Simulation summary

Compound  Space group  Functional  Result
AuNa3K2O4  No. 12  r2SCAN meta-GGA  hole mass 2° off [101] 1.8 m_0; b-axis hole mass m_h,b 2.9 m_0; effective mass of holes in the [10−1] direction 11 m_0
Mn5TaSc2B2  No. 127  r2SCAN meta-GGA  J_s 0.86 T; spin polarization at the Fermi level -29 %
Sr2Rb3SbO6  No. 12  r2SCAN meta-GGA  m_h at 3° to [100] 3.1 m_0; b-axis hole mass m_h,b 4.5 m_0; effective mass of holes at 3° to the ab-plane normal 7.9 m_0
C8H20AlNO  No. 2  r2SCAN+rVV10  elastic stiffness constant C24 -0.3 GPa; elastic stiffness constant C25 -2.9 GPa; elastic stiffness constant C26 -3.4 GPa; elastic stiffness constant C34 -0.2 GPa; elastic stiffness constant C35 3.2 GPa; elastic stiffness constant C36 0.7 GPa
VSbF10  No. 2  r2SCAN+rVV10  compression modulus 15 GPa
IrMnCr2N  No. 25  r2SCAN meta-GGA  density of states at the Fermi level 0.77 per eV per atom
K2U2NpS6  C2/m  r2SCAN+rVV10  average atomic basin volume of potassium from Bader analysis 21.9 Å3; average atomic basin volume of uranium from Bader analysis 20.7 Å3; average atomic basin volume of neptunium from Bader analysis 21.1 Å3; average atomic basin volume of sulfur from Bader analysis 33.9 Å3
Al9Fe3Mg  No. 12  r2SCAN meta-GGA  net magnetic moment μ 0.37 Bohr magnetons per atom